{"compound": "strontium tungstate (SrWO4)", "space_group": "C2/c", "system": "substitutional Nb impurity at the W site, 1-in-4 replacement", "method": "GGA-PBEsol", "net spin magnetisation per cell [μ_B]": 1, "maximum local spin moment [μ_B]": 0.156}
{"compound": "SnGeO4", "space_group": "P-421m", "system": "neutral Ge vacancy, 24-atom cell", "method": "RPBE", "net spin magnetisation per cell [μ_B]": 4, "maximum local spin moment [μ_B]": 0.616}
{"compound": "Si2GeN4", "space_group": "P21/m", "system": "substitutional O impurity at the N site (site 2 of 4), 1-in-16 replacement", "method": "GGA-PBEsol", "net spin magnetisation per cell [μ_B]": 0.977, "maximum local spin moment [μ_B]": 0.306}
{"compound": "phenacite-type germanium nitride", "system": "neutral interstitial F, supercell of 28 atoms", "method": "PBE+D3(BJ)", "remark": "doubtful", "net spin magnetisation per cell [μ_B]": 0.439, "maximum local spin moment [μ_B]": 0.085}